CsAsTe$_{2}$ in P2$_{1}$/c, (1 0 1) face | r2SCAN+rVV10 | surface formation energy 0.2 J/m²
Ru$_{2}$Mg$_{3}$ in P4$_{1}$32 | r2SCAN meta-GGA | magnetization M 0.0 μ_B/atom